Crystal & Case & Theory & Remark & Polymorph energy of the bulk from which the slab was cut, measured from the monoclinic (P21/c) bulk [meV per cation] \\
\hline
freestanding HfO$_2$ membrane with (011) faces and 8 cation layers, derived from the polar oIII polymorph (Pca2_1) & polar axis c, with 1 × (O²⁻ added on the positive face and O²⁻ taken off on the negative face) per 37 Å² cell & r2SCAN+rVV10 & not checked against measurements & 44.8 \\